DFT results

When a surface Si atom (bonded to H and 2 Si, and to Cl of the adsorbate; level with the adsorbate-free surface's top heavy atom; one of 2 alike) beside reacted Cl2 (split into 2 × Cl (on Si)) on Si(100)-(2×1), with one H on each dimer atom (coverage 0.85 per nm²) is calculated with PBEsol ΔSCF on r2SCAN+rVV10 geometries (remark: other products may be lower), the Si 2p3/2 binding energy (referenced to the vacuum level of the adsorbate-free surface, calibrated to one measured line) is 104.93 eV and the Si 2p3/2 CLS relative to the substrate component is 0.94 eV. When a Ga atom (bonded to 4 O; 3.28 Å from the defect) at interstitial H (charge -1; as H on metal; nearest metals Zn at 1.6 Å, Zn at 1.7 Å, In at 2.3 Å, Ga at 3.3 Å and Zn at 3.5 Å) in amorphous InGaZnO4 of low density (5.53 g/cm³) is calculated with HSE06 on r2SCAN geometries (remark: such values missed their lab check; a learned potential made the glass; usually not the lowest form at this charge), the ⁷¹Ga C_Q is 13.9 MHz. We ran rev-vdW-DF2 on the adsorbed SiHN(C(CH₃)(NCH(CH₃)₂))(CH(CH₃)₂) species on CoSi₂(111) terminated at its Si layer (remark: this method missed its lab check) and found that its ΔE_form (ref. CH₄(g), NH₃(g), SiH₄(g), H₂(g)) is 4.66 eV. When the intermediate in the aqueous cleavage of the Si-O bond of Si(CH(CH3)2)(OH)2-OSiH3 (a cluster model of a low-k film or a silane's monolayer) by acid hydrolysis with H3O⁺ (3 further explicit waters, etchant at 1 mol/L, associative path; at this point: adduct) is calculated with ωB97M-V/SMD//B3LYP-D4, the Wiberg bond index of the Si–O bond to the leaving group is 0.45, the central Si atomic charge (IAO) is 1.77 e and the q_IAO(leaving O) is -0.86 e. We ran r2SCAN+rVV10//PBE0-D3(BJ) on the gas-phase reaction SiCl3N(CH3)2 → SiCl3NCH3 + CH3 and found that its ΔHr(T = 298 K) is 328.1 kJ/mol. When Mo_Ni substitutional defect in amorphous Ni₅₀Zr₅₀ (site-averaged) is calculated with RPBE on r2SCAN geometries (remark: not checked against measurements; a learned potential made the glass; only 2 sites gave a value), the formation energy of the substitutional atom, bulk Mo and Ni references is 1.38 eV. When the gas-phase dedimerization of (GaH₃)2 to 2 GaH₃ is calculated with B2GP-PLYP-D3(BJ)//ωB97X-D3(BJ) (remark: not checked against measurements), the bond dissociation energy at 0 K is 1.07 eV. We ran transition-state theory on r2SCAN+rVV10 on the reaction O-H* + MoOF4 → O-MoF4(OH)* on hydroxylated m-ZrO₂(1̄11) with 4.5 bridging OH/nm² (surface cell area 1.33 nm², p = 10 Pa) (remark: this method missed its lab check on sticking probabilities; includes a rearrangement of the surface; other bonds change too; the product can fall back, so it assumes a further step that takes 1 s; with estimated vibrations) and found that its log₁₀ of the net reaction rate per surface site (s⁻¹) at 150 °C, side reactions ignored is -4.4, its log₁₀ of the net reaction rate per surface site (s⁻¹) at 250 °C, side reactions ignored is -2.4, its log₁₀ of the net reaction rate per surface site (s⁻¹) at 350 °C, side reactions ignored is -2.0 and its log₁₀ of the net reaction rate per surface site (s⁻¹) at 450 °C, side reactions ignored is -1.8.